Computed values

compound & theory & result \\
\hline
Σ = 7 (123) boundary in Ir with Si inserted into interstice 1 & PET-MAD (a learned potential) & average segregation energy per defect -1.10 eV; excess volume V$_{ex}$ 0.635 angstrom \\
W Σ11(332) GB with co-segregated interstitial B (site 2), interstitial O (site 3) and substitutional Si (loose site) & r2SCAN & average segregation energy per defect -2.07 eV; grain-boundary energy γ$_{GB}$ -1.65 J/m^2; excess volume V$_{ex}$ 1.21 angstrom; resistance-area product 1.473 fΩ m² \\
selenium impurity replacing germanium at site 12, surrounded by 4 Ti and 2 Ge, inside the amorphous Ti$_{0.50}$(Si,Ge)0.50 film contacting Si$_{0.5}$Ge$_{0.5}$ (wide sample 7) & a tunnelling model on HSE06 with spin–orbit coupling & log base 10 of the area-specific contact resistance in Ω cm² -8.54 \\
O$_2$/Ta(110) (θ$_O$ = 1/4 ML) & HSE06 (our DFT code) & O$_2$ dissociation barrier 0.059 eV; O$_2$ dissociative chemisorption energy -9.50 eV; surface work function (WF) before interaction with the incident O$_2$ 4.47 eV \\
germanium contacted by amorphous Ti$_{0.50}$Ge$_{0.50}$ (sample 4) with In in place of Ge at site 3 of plane 1 (4 neighboring Ge atoms) & a tunnelling model on HSE06 with spin–orbit coupling & log base 10 of the area-specific contact resistance in Ω cm² -9.29 \\
oxygen on the Ir(111)-supported Pt monolayer following 300 L O$_2$ exposure at 600 K & kinetic Monte Carlo on r2SCAN (VASP) & coverage of adsorbed oxygen 0.00 ML \\
silicon contacted by amorphous Ti$_{0.50}$Si$_{0.50}$ (sample 20) with Al in place of Si at site 2 of plane 5 (4 neighboring Si atoms) & r2SCAN & dopant-induced volume change ΔV 2.35 Å^3; E$_{res}$ after dopant removal 0.00045 eV; unrecovered volume change after removing the dopant (magnitude) 0.20 Å^3 \\
substitutional Ga on Si site 7 (7 Ti and 1 Si neighbors) in the film of the amorphous Ti$_{0.50}$Si$_{0.50}$/Si contact (sample 15) & HSE06 with spin–orbit coupling & segregation energy E$_{seg}$ from the bulk -1.03 eV; electron barrier height shift -0.037 eV \\